Computed values

Crystal & Space group & System & Functional & Result \\
\hline
triclinic C15H10BrClO & P-1 & - & r²SCAN+rVV10 & me* (11° from [1−10]) 2.5 m_0; me* (23° from [110]) 12 m_0 \\
orthorhombic Al4 Au3 Zr2 & Cmce & - & r2SCAN & density of states at the Fermi energy 0.29 per eV per atom \\
tetragonal Cl12 Rb4 Sb1 Tl1 & P4/mmm & - & r²SCAN+rVV10 & Vzz(Rb) -1.06 ×10²¹ V/m²; electric field gradient asymmetry η at the rubidium nucleus 0.16; magnitude of CQ(Rb) 3.42 MHz; highest Rb NQR frequency 1.72 MHz; Vzz(Tl) 3.45 ×10²¹ V/m²; electric field gradient asymmetry η at the thallium nucleus 0.00 \\
orthorhombic Cr1 H1 S2 & Pnma & - & r2SCAN & mean atomic volume 15.2 Å³ per atom \\
monoclinic C1 Na1 O7 P1 Sn1 & P21/m & tin-119 Mössbauer spectra & r2SCAN & Sn isomer shift relative to CaSnO3 or SnO2 -0.07 mm/s; Sn quadrupole splitting 0.61 mm/s; Vzz(Sn) -7.21 ×10²¹ V/m²; electric field gradient asymmetry η at the tin nucleus 0.30 \\
rhombohedral Ag1 Au2 La4 Pd1 & R-3m & - & r2SCAN & per-atom electron population of the occupied Ag(4d) states 9.7; barycentre of the filled part of the Ag 4d band referenced to the Fermi energy -5.01 eV; per-atom electron population of the occupied Au(5d) states 9.5; barycentre of the filled part of the Au 5d band referenced to the Fermi energy -4.89 eV \\
cubic Au1 Ba2 Pt1 & Fm-3m & - & r2SCAN & colour parameter L* 71; CIELAB a* -7; colour coordinate b* -5; CIELAB chroma C* 9 \\
NaNd(SO4)2 & P-1 & - & r2SCAN & S–O nearest-neighbor distance 1.47 Å; Na–O nearest-neighbor distance 2.39 Å; Nd–O nearest-neighbor distance 2.40 Å \\
monoclinic Th4Cm3O14 & C2/m & - & r2SCAN & spacing between the uppermost valence band and the next one of like spin 0.02 eV \\
rhombohedral Fe9 Ti2 Zr1 & R-3m & - & r2SCAN & per-atom electron population of the occupied Zr(4d) states 3.1; barycentre of the filled part of the Zr 4d band referenced to the Fermi energy -2.47 eV; per-atom electron population of the occupied Ti(3d) states 2.9; barycentre of the filled part of the Ti 3d band referenced to the Fermi energy -1.93 eV; per-atom electron population of the occupied Fe(3d) states 6.8; barycentre of the filled part of the Fe 3d band referenced to the Fermi energy -2.55 eV \\
cubic Al1 Co1 Ni1 Sc1 & F-43m & - & r2SCAN & interband part of Im ε(ω) at a photon energy of 3 eV 9.9; interband part of Im ε(ω) at a photon energy of 5 eV 12 \\
TiTaNi4 & P4/mmm & - & r2SCAN & resistivity–mean free path product along the worst axis 32.9 ×10⁻¹⁶ Ω m² \\
hexagonal Co1 O1 Se1 Sr1 & P63mc & - & r2SCAN & mh* (ab plane) 4.2 m_0; mh* along c 14 m_0 \\
rhombohedral Ca1 Li2 O6 Pu1 & R-3 & - & r2SCAN & mean atomic volume 12.7 Å³ per atom \\
orthorhombic Ag2 Cr1 F5 & Immm & - & r²SCAN+U shifted to the HSE06 gap & static refractive index n(0) 1.68; optical permittivity ε_opt 2.84; refractive index at 589 nm 1.71; birefringence Δn at long wavelengths 0.086; 589 nm birefringence 0.097; Abbe no. 39 \\
orthorhombic Ca1 Cu1 Ge1 Si2 Sr1 & Fmmm & - & r2SCAN & real part of the relative permittivity at 633 nm 13; imaginary relative permittivity (2nk) at 633 nm 12 \\